{"compound": "(V_O + N) complex near the interface of an amorphous Al2O3 layer on ZnO(11-20)", "system": "0.5 Å into the amorphous Al2O3 from interface 1", "method": "HSE", "remark": "one site in one model; includes a wider rearrangement of the stack; this method missed its lab check", "transition level above valence band of ZnO (+1/0) [eV]": 1.87}